Computed values

| Crystal | Case | Theory | Remark | Core-level Zn 2p binding-energy shift (relative to its element's mean in the defect-free film) [eV] |
|---|---|---|---|---|
| amorphous In-Zn oxide (In:Zn = 1:1) | Zn atom (neighbours O at 1.93, 1.97 and 2.20 Å; H at 1.59 Å; nearest metal Zn at 2.78 Å; 1.59 Å from the defect) at an O vacancy holding one H (charge -1; as H on metal; the missing O was bonded to 2 In and 1 Zn; nearest metals In at 1.6 Å, In at 1.8 Å, Zn at 2.3 Å, In at 3.2 Å and In at 3.3 Å) | HSE06 ΔSCF on r2SCAN geometries | not checked against measurements; a learned potential made the glass; the structure isn't a minimum in HSE06; it may ionize in a larger cell; metals trap two of the electrons, and in HSE06 such forms are almost never as stable as charge +1; without the cell's charged background, about 0.2 eV higher per unit of positive charge | 0.30 |
| amorphous-phase InGaZnO$_{4}$ | Zn atom (neighbours O at 1.96, 2.08 and 2.12 Å; H at 1.62 Å; nearest metal Zn at 2.88 Å; 1.62 Å from the defect) at an O vacancy holding one H (charge -1; as H on metal; the missing O was bonded to 1 In, 1 Ga and 1 Zn; nearest metals Ga at 1.4 Å, In at 1.7 Å, Zn at 2.2 Å, Zn at 3.3 Å and In at 3.5 Å) | LAK ΔSCF on r2SCAN geometries | not checked against measurements; a learned potential made the glass; metals trap two of the electrons, and in HSE06 such forms are almost never as stable as charge +1; without the cell's charged background, about 0.2 eV higher per unit of positive charge | 0.03 |
| amorphous InGaZnO_x (In/Ga/Zn molar ratio 5/1/6) | Zn atom (neighbours O at 1.91, 1.94 and 2.01 Å; H at 1.68 Å; nearest metal Zn at 2.91 Å; 1.68 Å from the defect) at interstitial H (charge -1; as H on metal; nearest metals Zn at 1.7 Å, In at 2.0 Å, In at 2.8 Å, In at 3.0 Å and Zn at 3.1 Å) | LAK ΔSCF on r2SCAN geometries | not checked against measurements; a learned potential made the glass; usually not the lowest form at this charge; without the cell's charged background, about 0.2 eV higher per unit of positive charge | -0.10 |
| amorphous InGaZnO_x (In/Ga/Zn molar ratio 1/1/4) | Zn atom (neighbours O at 1.92, 1.96 and 1.98 Å; H at 1.68 Å; nearest metal Zn at 2.89 Å; 1.68 Å from the defect) at an O vacancy holding one H (charge -1; as H on metal; the missing O was bonded to 1 In and 2 Zn; nearest metals Zn at 1.9 Å, Zn at 1.9 Å, In at 2.5 Å, Zn at 3.0 Å and Ga at 3.1 Å) | HSE06 ΔSCF on r2SCAN geometries | not checked against measurements; a learned potential made the glass; metals trap two of the electrons, and in HSE06 such forms are almost never as stable as charge +1; includes a lasting rearrangement of the glass; without the cell's charged background, about 0.2 eV higher per unit of positive charge | 0.10 |